Computed values

| crystal | symmetry | functional | calculated energy gap [eV] |
|---|---|---|---|
| Cs2NaGdHF5 | I4mm | DFT-HSE06 | 5.72 |